AlB5O (C2/m) | r²SCAN | mean nearest-neighbour distance of B: 1.653 angstrom | mean nearest-neighbour distance of Al: 1.744 angstrom